DFT results

## Zr2AuGa [P4/mmm]
vdW-DF3-opt2 results
density of electronic states g(E) within roughly 0.2 eV on either side of the Fermi level: 0.790 states/eV per atom
average electron speed at the Fermi level: 4.082 10⁵ m/s